First-principles data

| Formula | Space group | System | Method | Remark | Result |
|---|---|---|---|---|---|
| Ga5AlN6 | Cm | -3.6% uniaxial strain along [010] | SevenNet-l3i5 (machine-learned potential) | - | energy relative to the unstrained cell 12.95 meV/atom; uniaxial stress, positive in tension -10.15 GPa |
| TiHfCN | Pm | +0.8% [001] uniaxial strain | MACE-MPA-0 (machine-learned potential) | - | energy relative to the unstrained cell 0.977 meV/atom; uniaxial stress, positive in tension 3.515 GPa |
| PbSiGe₆ | Amm2 | -0.8% [010] uniaxial strain | PET-OMat-S (machine-learned potential) | - | energy relative to the unstrained cell 0.419 meV/atom; uniaxial stress, positive in tension -0.670 GPa |
| zirconium tantalum niobium nitride (ZrTaNb₂N₄) | P3m1 | under biaxial strain of +2.4% in the (0001) plane | SevenNet-l3i5 (machine-learned potential) | - | energy relative to the unstrained cell 20.05 meV/atom; mean in-plane stress, positive in tension 11.45 GPa |
| lead zirconium titanium oxide (Pb₂ZrTiO₆) | P4mm | under biaxial strain of +0.8% in the (001) plane | PET-OMAD-S+D3(BJ) (machine-learned potential) | - | energy relative to the unstrained cell 1.076 meV/atom; mean in-plane stress, positive in tension 1.673 GPa |
| WSSe | - | 2D sheet, biaxial in-plane strain ε = -1% | PBE+SOC | - | energy relative to the unstrained cell 3.186 meV/atom; mean in-plane stress, positive in tension -1.654 N/m |
| BaSrZrSnO₆ | F4̄3m | under biaxial strain of -1% in the (001) plane | rigid-ion Morse (force field) | - | energy relative to the unstrained cell 3.279 meV/atom; mean in-plane stress, positive in tension -3.797 GPa |
| Li₂PNO₂ | Cmc2₁ | under biaxial strain of +3% in the (010) plane | DFT (r2SCAN) | - | energy relative to the unstrained cell 11.20 meV/atom; mean in-plane stress, positive in tension 6.021 GPa |
| potassium zinc phosphide (K₄ZnP₂) | R3̄m | under biaxial strain of +1% in the (0001) plane | DFT (r2SCAN) | - | energy relative to the unstrained cell 0.900 meV/atom; mean in-plane stress, positive in tension 0.408 GPa |
| delta-WN | P6̄m2 | under biaxial strain of +1.6% in the (0001) plane | DFT-PBE | doubtful | energy relative to the unstrained cell 10.25 meV/atom |
| Pb5SnS4Se2 | P1 | +1% biaxial strain in the (001) plane | DFT-PBEsol | - | energy relative to the unstrained cell 2.309 meV/atom; mean in-plane stress, positive in tension 1.353 GPa |
| B20 RuGe | P2₁3 | under biaxial strain of +2% in the (111) plane | SevenNet-0 (machine-learned potential) | - | energy relative to the unstrained cell 6.403 meV/atom; mean in-plane stress, positive in tension 3.675 GPa |
| indium aluminum nitride (InAlN₂) | R3̄m | under biaxial strain of -0.5% in the (0001) plane | WC | - | energy relative to the unstrained cell 0.934 meV/atom; mean in-plane stress, positive in tension -2.566 GPa |
| Si3C5 | - | sheet, -0.8% biaxial strain in its plane | GFN1-xTB (tight binding) | - | energy relative to the unstrained cell 1.583 meV/atom; mean in-plane stress, positive in tension -1.344 N/m |
| hafnium tungsten oxide (HfWO₅) | Pmn2₁ | -1.5% [001] uniaxial strain | DFT-PBE | - | energy relative to the unstrained cell 2.084 meV/atom; uniaxial stress, positive in tension -2.940 GPa |
| Na2LiF3 | P-3m1 | -2% biaxial strain in the (0001) plane | DFT-PBE | - | energy relative to the unstrained cell 3.780 meV/atom; mean in-plane stress, positive in tension -2.272 GPa |
| bismuth gold copper sulfide (Bi₂AuCuS₄) | Pm | under biaxial strain of -1.5% in the (001) plane | DFT-PBEsol | - | energy relative to the unstrained cell 3.492 meV/atom; mean in-plane stress, positive in tension -1.611 GPa |
| zirconium tantalum tungsten silicide (ZrTaWSi₆) | P2 | -1.5% [010] uniaxial strain | PET-MAD-S 1.6 (machine-learned potential) | - | energy relative to the unstrained cell 3.766 meV/atom; uniaxial stress, positive in tension -5.524 GPa |
| W₄Se₇Te | Pm | under biaxial strain of -1.6% in the (001) plane | PBE+D3(BJ) | - | energy relative to the unstrained cell 7.606 meV/atom; mean in-plane stress, positive in tension -3.761 GPa |
| zincblende BP | - | -1.5% [111] uniaxial strain | DFT-PBE | - | energy relative to the unstrained cell 3.390 meV/atom; uniaxial stress, positive in tension -6.220 GPa |
| Cd₂STe | P3m1 | under biaxial strain of +1.5% in the (0001) plane | Stillinger-Weber (force field) | - | energy relative to the unstrained cell 3.827 meV/atom; mean in-plane stress, positive in tension 1.402 GPa |
| zincblende GaAs | F4̄3m | under biaxial strain of -0.75% in the (001) plane | rSCAN | - | energy relative to the unstrained cell 1.037 meV/atom; mean in-plane stress, positive in tension -0.964 GPa |
| TiSnS4 | - | sheet, -2% biaxial strain in its plane | PET-OMat-S (machine-learned potential) | - | energy relative to the unstrained cell 7.968 meV/atom; mean in-plane stress, positive in tension -1.793 N/m |
| Ca₃Cu₂O₄Cl₂ | I4/mmm | under biaxial strain of -1% in the (001) plane | DFT-PBE | - | energy relative to the unstrained cell 2.188 meV/atom; mean in-plane stress, positive in tension -2.387 GPa |
| hafnium niobium selenide (HfNbSe₄) | - | 2D sheet, uniaxially strained in-plane by -0.5%, normal to a shortest lattice vector | WC | - | energy relative to the unstrained cell 0.230 meV/atom; uniaxial stress, positive in tension -0.368 N/m |
| In3GaTeSe3 | P3m1 | +2.4% biaxial strain in the (0001) plane | PBE+D3(BJ) | - | energy relative to the unstrained cell 6.444 meV/atom; mean in-plane stress, positive in tension 1.577 GPa |
| Al₂SeS | Pmn2₁ | -0.8% [100] uniaxial strain | PET-OMat-S (machine-learned potential) | - | energy relative to the unstrained cell 0.443 meV/atom; uniaxial stress, positive in tension -0.681 GPa |
| anatase TiO2 | I41/amd | -1% biaxial strain in the (001) plane | PET-MAD-S 1.6+D3(BJ) (machine-learned potential) | - | energy relative to the unstrained cell 2.061 meV/atom; mean in-plane stress, positive in tension -2.924 GPa |
| galena (PbS) | Fm3̄m | +2% [110] uniaxial strain | DFT-PBEsol | - | energy relative to the unstrained cell 1.943 meV/atom; uniaxial stress, positive in tension 1.257 GPa |
| Ag-In compound Ag₄In | P6̄m2 | under biaxial strain of +1.2% in the (0001) plane | DFT-PBEsol | - | energy relative to the unstrained cell 2.212 meV/atom; mean in-plane stress, positive in tension 1.645 GPa |
| Sc2GaN3 | P-3m1 | -1% biaxial strain in the (0001) plane | DFT-PBEsol | - | energy relative to the unstrained cell 3.708 meV/atom; mean in-plane stress, positive in tension -5.360 GPa |
| Au-Zn-Ga compound AuZn₂Ga₂ | Ccc2 | under biaxial strain of -1% in the (010) plane | DFT-PBE | - | energy relative to the unstrained cell 1.203 meV/atom |